r²SCAN-D4//ωB97X-D3(BJ) run on gas-phase abstraction Ru(cymene)(chd) + OH → Ru(cyclo[C(CH(CH3)2)CHCHC(CH2)CHCH])(chd) + H2O, chd: 1,3-cyclohexadiene, cymene: p-cymene (remark: the same calculation in ωB97M-V missed its lab check on transition metals' reaction enthalpies) finished: ΔH of reaction at 298 K = -120.0 kJ mol⁻¹
PBEsol ΔSCF on r²SCAN+rVV10 geometries run on (10-10) surface of AlN with one OH group bound to each outermost aluminum atom and one hydrogen atom to each outermost nitrogen atom, surface N atom (bonded to H and 3 Al; donating an H bond to O; 1.7 Å below the surface's top heavy atom; one of 6 alike) (remark: its lab check passed, but had no case like this; the surface is metastable, as it has a lower form) finished: nitrogen 1s ionisation energy referred to the vacuum level and calibrated against one measured line = 402.85 eV, nitrogen 1s core-electron binding energy shift (ΔCEBE) from the same level in the substrate = 0.98 eV
PBEsol on r²SCAN+rVV10 geometries run on free-standing (011) slab of polar orthorhombic (Pca21) Hf0.5Zr0.5O2 with 8 cation layers, [001] polar axis, Hf and Zr on alternating atomic planes, coverage per 37 Å² of 2 OH⁻ (positive face) and 2 H⁺ (negative face) (remark: not checked against measurements; sensitive to the arrangement of H) finished: electron potential energy in vacuum outside the positive polar surface minus that outside the negative one = 0.80 eV
optB88-vdW//rev-vdW-DF2 run on the reaction acac* + N2H4* → Hacac* + NH2NH* on Ru(0001), Hacac: acetylacetone (enol), acac: acetylacetonate (remark: not checked against measurements) finished: reaction energy with each species adsorbed separately = -0.13 eV
DFT-r2SCAN run on α-quartz SiO2 (P3_221, no. 154), oxygen–oxygen complex (O_{i}–O_{i}), net charge -2 e (remark: such values missed their lab check) finished: O 1s binding energy shift from the defect-free crystal in the initial-state approximation, for one atom 3.5 Å from the defect centre (highest value of 3 site types at this distance) = -1.60 eV, ΔE_B(O 1s) w.r.t. perfect bulk (initial-state approx., 1 atom, 4.7 Å from defect center) = -2.74 eV
DFT-HSE06 run on monoclinic HfO2 (P2_1/c, no. 14), tantalum dopant on a hafnium site (TaHf), total spin moment of 1 μB in the 0 charge state and 2 μB in the -1 charge state (remark: the host also self-traps holes; such values missed their lab check) finished: emission bandwidth at 0 K for hole capture by a center of charge -1 = 0.52 eV
r²SCAN on r²SCAN+rVV10 geometries run on hydrogenated amorphous silicon carbonitride (SiCN:H) with 21% H (modelled as Si46N32C26H28), one H2 molecule, at one cell's bottleneck, in a ring of 11 Si, 5 C and 6 N atoms, centred 1.87 Å from the nearest atom of the undisturbed glass, closest contact H to H 1.88 Å (remark: not checked against measurements; the glass is a bond-switching model; for the intact gas, which may also react with the glass) finished: E_a for permeation (highest transition state on the easiest route through the glass vs. the free gas) = 0.32 eV, migration energy E_m (deepest site to the peak of the lowest-barrier path across the glass) = 0.37 eV
transition-state theory with Eckart tunneling on PW6B95-D3(BJ)//ωB97X-D3(BJ) run on the gas-phase ligand exchange Mo((CH3)3CN)2(N(CH3)2)2 + Si2H6 → MoH((CH3)3CN)2(N(CH3)2) + CH3N(CH3)SiH2SiH3 (remark: not checked against measurements) finished: decadic logarithm of the reaction rate constant in cm³ per molecule per second at 100 °C in the high-pressure limit = -21.9, decadic logarithm of the reaction rate constant in cm³ per molecule per second at 200 °C in the high-pressure limit = -20.8, decadic logarithm of the reaction rate constant in cm³ per molecule per second at 300 °C in the high-pressure limit = -20.1, decadic logarithm of the reaction rate constant in cm³ per molecule per second at 400 °C in the high-pressure limit = -19.5
r²SCAN+rVV10 run on polar orthorhombic (Pca21) HfO2 with Si on 3.12% of the cation sites, stress-free, one quasi-random Hf31SiO64 cell (remark: not checked against measurements) finished: mean high-frequency relative permittivity = 4.69
BEEF-vdW on rescaled rev-vdW-DF2 geometries run on single In-for-Si substitution 3.1 Å beneath the terminating Ni layer of δ-Ni2Si(100), indexed with b < a < c (remark: the same calculation in rev-vdW-DF2 missed its lab check on pure metals; the clean slab may be magnetic) finished: reaction energy of In-for-Si substitution by InH3 gas, with 3/2 H2(g) and solid Si as by-products = 0.01 eV
PBE0-D3(BJ) run on gas-phase reaction CH3CHCHCCH → CH3CHCCCH + H (remark: not checked against measurements) finished: molar reaction enthalpy at 298 K = 400.5 kJ mol⁻¹, entropy of reaction at 298 K and 1 bar = 131 J/(mol K)
DFT-r2SCAN run on O interstitial in 2:1:2 (In:Ga:Zn) amorphous In-Ga-Zn oxide, at a site where it rests at charge 0 as a peroxide ion, with O bonded to Ga at 2.12 Å, In at 2.23 Å, and O bonded to Ga at 1.94 Å, Zn at 1.97 Å, Fermi level at the conduction band minimum, against ½O2 (remark: a learned potential made the glass; not checked against measurements, and a related check on crystals missed; a single hole may be bound too weakly; one site in one model) finished: charged-state formation energy (q = -1) = 0.51 eV
B3LYP-D4/C-PCM run on first intermediate in the aqueous cleavage of the Si-Ge bond of Si(GeH3)2(OH)-GeH3 (a cluster model of SiGe) by water, 3 further explicit waters, in pure water, associative path; at this point: adduct finished: d(Si–Ge) for the bond to the leaving group = 2.611 angstrom
PBEsol ΔSCF on r²SCAN+rVV10 geometries run on (2×1)-reconstructed Si(100) surface with each dimer atom capped by one H, surface Si atom (bonded to H and 2 Si, and to S of the adsorbate; 0.1 Å above the adsorbate-free surface's top heavy atom) beside reacted COS (inserted into a surface Si-Si bond), θ = 0.85 nm⁻² (remark: its lab check passed, but had no case like this; other products may be lower) finished: binding energy E_b of the silicon 2p3/2 level with respect to the vacuum level of the surface without adsorbates (calibrated to one measured line) = 104.68 eV, silicon 2p3/2 core-electron binding energy shift (ΔCEBE) from the same level in the substrate = 0.69 eV
r²SCAN+rVV10 run on β-Si3N4(0001) with NH2 and NH coverages of 6.0 and 6.0 nm⁻², band of the bend of CH bonded to two C and Hf (the 5th highest in wavenumber of 5 such; 3 modes per cell) at the reacting site after the step N-H* + HfCp(NMe2)3 → N-Hf(C5H5)(NMe2)2* + HNMe2, A_cell = 1.5 nm² (remark: such values missed their lab check in r2SCAN+rVV10; the product may have lower forms) finished: intensity-weighted mean harmonic frequency = 816 cm^-1, vibrational wavenumber in the harmonic approximation with hydrogen exchanged for deuterium = 626 cm^-1
harmonic transition-state theory on optB88-vdW//rev-vdW-DF2 run on the reaction cyclo[CCHCHCHCH]* → CHCHCHCHC* on Ru/Si-terminated CsCl-type RuSi(110) (remark: the same calculation in rev-vdW-DF2 missed its lab check on barriers) finished: log10 k_f(200 °C) in s⁻¹ = -0.9, log10 k_f(300 °C) in s⁻¹ = 1.6, log10 k_f(400 °C) in s⁻¹ = 3.3
DFT-r2SCAN run on a-InGaO (In:Ga = 3:1), In atom (bonded to 5 O; to 6 O without the defect; 2.65 Å from the defect) at an O vacancy (charge 0; the missing O was bonded to 2 In and 2 Ga; nearest metals Ga at 1.8 Å, In at 1.9 Å, Ga at 2.2 Å, In at 2.7 Å and Ga at 3.3 Å) (remark: such values missed their lab check, which had only other elements; a learned potential made the glass; it may ionize in a larger cell) finished: C_Q(¹¹⁵In) = 264 MHz, electric field gradient asymmetry parameter = 0.78
r²SCAN-D4//ωB97X-D3(BJ) run on gas-phase silylation reaction Pt(CH3)2(CO)2 + SiH4 → Pt(SiH3)(CH3)(CO)2 + CH4 (remark: not checked against measurements) finished: enthalpy of the singlet transition state for step 1 of 2 relative to the separated reactants at 298 K = 79.9 kJ mol⁻¹
HSE06//r²SCAN+rVV10 run on reconstructed fluorinated (010) surface of β-Ga2O3, with F in terminal and bridging sites, following adsorption of 4.4 HF per nm², A = 1.37 nm² per surface cell (remark: a rebuilt layer, which a real surface needn't reach) finished: vacuum level shift relative to the unmodified surface, referenced to the electrostatic potential deep in the slab = -1.33 eV
r²SCAN on r²SCAN+rVV10 geometries run on amorphous sp²-bonded BN, reaction B-N + HF → B-F + H-N of one molecule with one B-N bond, at one 1.51 Å bond picked for a low product, with the attacked B bonded to 3 N, and the leaving N to 3 B at angles of 105° and 135° to the bond (remark: the same calculation in r2SCAN+rVV10 missed its lab check on reaction energies; the glass is a bond-switching model; the molecule splits at another bond first) finished: Δ_rE relative to the infinitely separated molecule and glass, negative if exoergic = -3.64 eV
DFT-HSE06 run on ZnInGaO4 (R3m), Sc on In's site finished: stable dopant charge state q (the only one) = 0.00 e
r²SCAN + T-matrix and Boltzmann transport run on zinc-blende GeSi (F-43m), Sn on Si's site, ordered model, neutral, 1e20 defects/cm³, 300 K, relaxation-time approximation (remark: this method missed its lab check; the real, disordered material conducts heat much less well) finished: frequency below which phonons contribute 50% of κ_L = 1.6 THz, phonon mean free path at 50% cumulative thermal conductivity = 490 nm
PBE0-D3(BJ)//ωB97X-D3(BJ) run on gas-phase dissociative ionization e⁻ + SiMe2(NEt2) → SiMe2⁺ + NEt2 + 2 e⁻ (remark: not checked against measurements) finished: thermodynamic energy threshold E_thr at 0 K = 10.49 eV
LAK + a Boltzmann-Landauer line model run on polycrystalline Al (fcc) line with a 1 nm nonconducting liner, trench twice as deep as wide, 295 K, diffuse walls, grain length three times the conductor's width (remark: not checked against measurements; some of the line model's inputs missed their lab checks) finished: normalized line resistance R/L for a 12 nm trench width = 317 Ω/μm